First-principles data

We ran PET-OMat-S (machine-learned potential) on a tetragonal SrCuGaN(100) slab in #129 (11.2 Å thick layer) and found that its E_surf is 0.84 J/m². We ran PBEsol on the (11-20) surface of AuSn2Sb in R3m (4.1 Å film) and found that its E_surf is 0.48 J/m². We ran LDA on the (110) surface of RbPS3 in Immm (5.4 Å film) (remark: doubtful: it includes the strain energy of another functional's geometry) and found that its E_surf is 0.13 J/m². We ran r2SCAN on an orthorhombic TiCo5(100) slab in #65 (3.5 Å thick layer) (remark: doubtful) and found that its E_surf is 2.40 J/m². We ran PBEsol on a tetragonal Ta4N5(100) slab in #87 (3.4 Å thick layer) and found that its E_surf is 2.23 J/m². We ran r2SCAN on a monoclinic CuZnGaSe3(010) slab in #8 (7.9 Å thick layer) and found that its E_surf is 0.39 J/m². When the (100) surface of Cs2CuAuCl2Br4 in I4/mmm (11.2 Å film) is calculated with PBEsol, the E_surf is 0.13 J/m². When an orthorhombic Al2VO5(010) slab in #63 (9.3 Å thick layer) is calculated with vdW-DF-cx (remark: doubtful: it includes the strain energy of another functional's geometry), the E_surf is 1.35 J/m².